Computed values

We ran DFT-r2SCAN on orthorhombic Ti₃Cu₃Ga₂ (space group Pmmm, No. 47) and found that its density of electronic states at εF is 0.50 per eV per atom.

When DyZn3P3 (space group P63/mmc) is calculated with DFT-r2SCAN (remark: 4f levels left out), the ΔE_hull is 0.0 meV per atom and the calculated density is 5.56 g/cm3.

When orthorhombic SrGa₂B₂O₇ (space group Cmcm, No. 63) is calculated with DFT-r2SCAN, the mean Sr Bader volume is 17.5 Å3, the mean Ga Bader volume is 8.2 Å3, the mean B Bader volume is 1.4 Å3 and the mean O Bader volume is 14.7 Å3.

We ran DFT-r2SCAN on orthorhombic Nb₃Rh₄Zn (space group Pmma, No. 51) and found that its resistivity–mean free path product along the worst axis is 18.3 ×10⁻¹⁶ Ω m².

When RhSnRuO6 (space group P42nm) is calculated with DFT-r2SCAN, the magnitude of the Ru quadrupole coupling constant is 183 MHz and the max. NQR freq. (Ru) is 54.7 MHz.

We ran DFT-r2SCAN on SrCaHfTiO6 (space group F-43m) and found that its mean Bader charge on strontium atoms is 1.64 e, its mean Bader charge on calcium atoms is 1.66 e, its mean Bader charge on hafnium atoms is 2.66 e, its mean Bader charge on titanium atoms is 2.38 e and its mean Bader charge on oxygen atoms is -1.39 e.

We ran r²SCAN+U on orthorhombic SrCo₂O₄ (space group Pmmn, No. 59) and found that its ΔE_hull is 0.0 meV per atom and its calculated density is 5.57 g/cm3.

When La4SiAs2Se (space group P2/m) is calculated with r²SCAN+rVV10, the stiffness coefficient c44 is 54.9 GPa, the stiffness coefficient c55 is 55.5 GPa, the stiffness coefficient c66 is 41.6 GPa, the stiffness coefficient c15 is -20.3 GPa, the stiffness coefficient c25 is 20.0 GPa and the stiffness coefficient c35 is -2.1 GPa.

When CrNp2Cl8 (space group C2/m) is calculated with DFT-HSE06, the computed Eg^dir is 2.80 eV.

When trigonal Cs₃Li₂UBr₉ (space group P3̄m1, No. 164) is calculated with r²SCAN+U, the absolute difference between majority- and minority-spin VBM energies is 0.16 eV and the width of the fully spin-polarized energy window above the CBM is 1.02 eV.

When monoclinic HfTiSe₄ (space group P2/m, No. 10) is calculated with r²SCAN+rVV10 shifted to the HSE06 gap, the long-wavelength refractive index is 3.81, the optical dielectric constant is 14.5, the n(589 nm) is 3.97, the long-wavelength birefringence is 0.993, the birefringence value (Δn) at λ = 589 nm is 1.473 and the direct-transition absorption onset at α = 1 × 10⁴ cm⁻¹ is 0.63 eV.

We ran r²SCAN+U on orthorhombic NaPuO₃ (space group Pnma, No. 62) and found that its Pu–O nearest-neighbor distance is 2.09 Å and its Na–O nearest-neighbor distance is 2.38 Å.

When cubic YFeF₆ (space group Fm3̄m, No. 225) is calculated with r²SCAN+U, the first-order pressure coefficient of the electronic gap is -2.7 meV/GPa, the computed hydrostatic deformation potential of the gap (dE_g/dlnV) is 0.25 eV, the computed logarithmic volume derivative of the minimum direct bandgap is 0.22 eV, the fractional change in magnetic moment per fractional change in volume is 0.01 and the bulk modulus (K) is 92.8 GPa.

We ran DFT-r2SCAN on trigonal Ba₃Au₄Zn₂Al₂ (space group P3̄m1, No. 164) and found that its ΔEf is -0.55 eV per atom.

We ran DFT-r2SCAN on orthorhombic La₃AgAu (space group Cmcm, No. 63) and found that its mean La Bader volume is 28.1 Å3, its mean Ag Bader volume is 30.1 Å3 and its mean Au Bader volume is 33.8 Å3.

We ran DFT-r2SCAN on orthorhombic CaPdAl (space group Pbcm, No. 57) and found that its stiffness coefficient c11 is 96.4 GPa, its stiffness coefficient c12 is 55.1 GPa, its stiffness coefficient c13 is 28.1 GPa, its stiffness coefficient c22 is 112 GPa, its stiffness coefficient c23 is 61.9 GPa and its stiffness coefficient c33 is 125 GPa.

We ran DFT-r2SCAN on tetragonal TiMn₂Pt₉ (space group P4/mmm, No. 123) and found that its plasma frequency is 4.35 eV, its Fermi velocity vF (rms) is 3.64 ×10⁵ m/s, its ρλ is 10.8 ×10⁻¹⁶ Ω m², its lowest free-carrier plasma energy is 3.95 eV, its maximum plasma energy ħω_p is 4.53 eV and its figure of merit ρλ along the optimal transport axis is 10.0 ×10⁻¹⁶ Ω m².

When monoclinic GaSnF₄ (space group C2/m, No. 12) is calculated with DFT-r2SCAN, the mean Bader charge on gallium atoms is 1.51 e, the mean Bader charge on tin atoms is 1.65 e and the mean Bader charge on fluorine atoms is -0.79 e.

We ran r²SCAN+U on ZnIn2CrO6 (space group P1) and found that its number of electrons in occupied 3d states per Zn atom is 9.9, its Zn 3d-band center vs. VBM (occupied states) is -4.74 eV, its number of electrons in occupied 5s states per In atom is 0.5, its In 5s-band center vs. VBM (occupied states) is -5.21 eV, its number of electrons in occupied 5p states per In atom is 0.7 and its In 5p-band center vs. VBM (occupied states) is -3.77 eV.

We ran DFT-r2SCAN on monoclinic Ag₃TaI₂F₆ (space group C2/m, No. 12) and found that its effective hole mass along a direction tilted 2° from the normal to the a–b plane is 0.73 m0, its hole effective mass along the b axis is 1.1 m0 and its hole effective mass at 2 degrees from the crystallographic a direction is 2.4 m0.

We ran DFT-r2SCAN on tetragonal ZrNbGe (space group I4/mmm, No. 139) and found that its V/N is 18.6 Å³/atom.

We ran DFT-r2SCAN on orthorhombic Ca₂Pd₂Si (space group Fdd2, No. 43) and found that its real permittivity ε′ at 633 nm is -4.8 and its optical dielectric constant (imaginary part, 633 nm) is 14.

We ran r²SCAN+rVV10 on monoclinic Na₃LiU₂Se₆ (space group C2/m, No. 12) and found that its mean Bader charge on sodium atoms is 0.86 e, its mean Bader charge on lithium atoms is 0.91 e, its mean Bader charge on uranium atoms is 1.96 e and its mean Bader charge on selenium atoms is -1.24 e.

When orthorhombic FrK₄Br₅ (space group Immm, No. 71) is calculated with r²SCAN+rVV10, the me* is 0.39 m0.